Simulation summary

Compound	Case	Theory	Remark	ΔE_elec of reaction [eV]	Free energy of reaction, ΔG_r, at 200 °C and a partial pressure of 1 bar for each gas [eV]	Free energy of reaction, ΔG_r, at 300 °C and a partial pressure of 1 bar for each gas [eV]	Free energy of reaction, ΔG_r, at 400 °C and a partial pressure of 1 bar for each gas [eV]
the reaction 27 Mo(s) + Mo(PhMe)2(g) → 14 Mo2C(s) + 8 H2(g)	-	RPBE//rev-vdW-DF2	this method missed its lab check, putting depositions too far uphill	-4.79	-10.72	-11.52	-12.36
reaction Mo(PF3)6(g) + 18 chd(g) → Mo(s) + 18 C6H6(g) + 6 PH3(g) + 18 HF(g)	chd: 1,3-cyclohexadiene	optB88-vdW//rev-vdW-DF2	this method missed its lab check, putting depositions too far uphill	8.35	-9.26	-12.42	-15.61
reaction 3 RhCl(PF3)2(g) + 11 SiH3Cl(g) → Rh3Si4(s) + 6 PF3(g) + 7 SiCl2(g) + 33/2 H2(g)	-	r2SCAN+rVV10//rev-vdW-DF2	this method missed its lab check, putting depositions too far uphill	4.48	-5.87	-7.77	-9.68
the reaction Ti(N(CH3)2)3Cp(g) + 4 AlH3(N(CH3)3)(g) → Al3Ti(s) + AlCp(g) + 4 N(CH3)3(g) + 3 HN(CH3)2(g) + 9/2 H2(g)	-	r2SCAN+rVV10//rev-vdW-DF2	this method missed its lab check, putting depositions too far uphill	1.78	-2.89	-3.85	-4.80